Simulation summary

formula; space group; theory; result
Pd₃Rb₂Se₄; Fmmm; r2SCAN+rVV10; "D_calc 5.65 g cm⁻³; energy relative to competing phases -57 meV/atom; atomisation energy per atom 3.68 eV atom⁻¹"
Mn₂NiO₆; P4₂/mnm; r2SCAN+U; "D_calc 5.41 g cm⁻³; energy relative to competing phases 130 meV/atom"
Cu₃Sc₃Sb₄; I4̄3d; G0W0 with the Wannier-Mott model (from r2SCAN); lowest direct exciton energy (G0W0+BSE) 0.70 eV
CoPd2S4; Fd-3m; r²SCAN; E_f -0.35 eV atom⁻¹
lithium magnesium nitride; I4̄; r²SCAN; net spin moment 0.00 μB per atom
sodium manganate; Fd3̄m; r2SCAN+U; net spin moment 0.14 μB per atom
RbLiBeF4; Pna21; r²SCAN; mean atomic volume 14.2 Å^3/atom
Y2Mn5Co12; R-3m; r²SCAN; "largest local moment 3.53 μB; μ0M 1.64 T; spin polarization ratio at the Fermi energy (absolute value) 31 %; lowest energy among non-FM spin configurations, referenced to FM 34 meV per magnetic atom"
NbLiCs₂S₄; P1̄; GGA-PBE; net spin moment 0.00 μB per atom
LiAuS; Cmme; HSE06+D3; net spin moment 0.00 μB per atom
ludwigite-type NiCo₂O₅B; -; r2SCAN+U; "D_calc 5.44 g cm⁻³; energy relative to competing phases 24 meV/atom"
SnZrBa₂O₆; Fm3̄m; G0W0@r2SCAN, before the exciton; theoretical QP gap Eg (G₀W₀, no e–h interaction) 6.37 eV